Simulation summary

Calculations on the N_O defect near the Al2O3-on-Al0.25Ga0.75N(0001) interface (a-Al2O3 on Ga-face Al0.25Ga0.75N(0001), interface 1, 0.7 Å into the a-Al2O3, 2 Al + 1 Ga neighbours) with HSE06 (remark: one site in one model; shallow levels aren't counted) yield a most stable defect charge state with the Fermi energy at the valence-band maximum of Al0.25Ga0.75N of 3 e and a stable charge q at the Al0.25Ga0.75N conduction-band edge Fermi level position of -1 e.
Calculations on an Si2=N• dangling bond near the Si3N4/polar Al0.25Ga0.75N interfaces (d = 2.8 Å into a-Si3N4 from the metal-polar (0001) Al0.25Ga0.75N interface (#1)) with HSE06 (remark: one site in one model; shallow levels aren't counted) yield a most stable defect charge state with the Fermi energy at the valence-band maximum of Al0.25Ga0.75N of 1 e and a stable charge q at the Al0.25Ga0.75N conduction-band edge Fermi level position of -1 e.